DFT results

1. AsH2(tBu) adsorbed on hydroxylated α-Al2O3(0001), with 15.3 bridging OH per nm², coverage 0.73 × 10¹⁴ cm⁻², molecular state: HSE06-D3//r²SCAN+rVV10 (remark: not checked against measurements) adsorption energy, defined as E(adsorbate/surface) − E(surface) − E(free adsorbate) -0.62 eV
2. CH3OH adsorbed on Si-terminated tetragonal WSi2(112): RPBE//rev-vdW-DF2 (remark: the same calculation in rev-vdW-DF2 missed its lab check) energy of adsorption (negative = exothermic) -0.21 eV, reaction energy to form it from the gases CH$_4$, H$_2$O and H$_2$ 1.08 eV
3. NO on β-Si$_3$N$_4$(0001) with 6.0 F and 6.0 NH per nm², coverage 0.67 × 10¹⁴ cm⁻², molecular state: rev-vdW-DF2//r²SCAN+rVV10 (remark: not checked against measurements) adsorption energy, defined as E(adsorbate/surface) − E(surface) − E(free adsorbate) -0.18 eV
4. dicobalt hexacarbonyl tert-butylacetylene adsorbed on fluorinated β-Ga2O3(010), with 2.9 terminal F and 8.7 bridging F per nm², coverage 0.73 × 10¹⁴ cm⁻², molecular state: rev-vdW-DF2//r²SCAN+rVV10 (remark: not checked against measurements; the surface is metastable, as it has a lower form) adsorption energy, defined as E(adsorbate/surface) − E(surface) − E(free adsorbate) -1.02 eV
5. O$_2$ on clean amorphous InGaZnO$_4$, coverage 0.86 × 10¹⁴ cm⁻², molecular state: RPBE-D3//r²SCAN+rVV10 (remark: not checked against measurements; one small patch, and a learned potential made the glass) adsorption energy, defined as E(adsorbate/surface) − E(surface) − E(free adsorbate) -0.15 eV
6. Ta(CH3)3Cl2 adsorbed on Si-terminated TaSi2(10-12): r²SCAN+rVV10//rev-vdW-DF2 (remark: the same calculation in rev-vdW-DF2 missed its lab check) energy of adsorption (negative = exothermic) -1.26 eV, formation energy relative to Ta(s), CH$_4$(g), HCl(g) and H$_2$(g) -0.48 eV
7. benzene adsorbed on bare Ru(0001), coverage 0.99 × 10¹⁴ cm⁻², molecular state: vdW-DF2 (remark: the same calculation in r2SCAN+rVV10 missed its lab check) adsorption energy, defined as E(adsorbate/surface) − E(surface) − E(free adsorbate) -0.74 eV
8. SiH3 adsorbed on bare Si(100), with buckled dimers (p(2×2)), coverage 0.85 per nm², intact: ωB97M-V//r²SCAN+rVV10 (remark: the same calculation in r2SCAN+rVV10 missed its lab check; at best metastable, as a reacted form is lower in r2SCAN+rVV10) adsorption energy, defined as E(adsorbate/surface) − E(surface) − E(free adsorbate) -2.81 eV
9. NEt3 adsorbed on hydroxylated anatase TiO2(001), with 4.7 terminal OH per nm², coverage 0.78 × 10¹⁴ cm⁻², molecular state: RPBE-D3//r²SCAN+rVV10 (remark: not checked against measurements; the real surface's reconstruction is left out; at best metastable, as a reacted form is lower in r2SCAN+rVV10) adsorption energy, defined as E(adsorbate/surface) − E(surface) − E(free adsorbate) -0.92 eV
10. SiH(NMe2)3 adsorbed on bare monoclinic HfO2(-111), coverage 0.76 per nm², intact: r²SCAN+rVV10 (remark: not checked against measurements) adsorption energy, defined as E(adsorbate/surface) − E(surface) − E(free adsorbate) -2.04 eV
11. MoOI$_4$ surface species on an MoSi$_2$(112) slab (tetragonal, Si-terminated): rev-vdW-DF2 (remark: this method missed its lab check; the surface itself rearranges; some starts fell apart, so it may be short-lived) energy of adsorption (negative = exothermic) -4.10 eV, formation energy relative to Mo(s), HI(g), H$_2$O(g) and H$_2$(g) -5.08 eV
12. SiH3Me adsorbed on bare Cu(111), coverage 1.14 × 10¹⁴ cm⁻², molecular state: RPBE (remark: the same calculation in r2SCAN+rVV10 missed its lab check) adsorption energy, defined as E(adsorbate/surface) − E(surface) − E(free adsorbate) 0.29 eV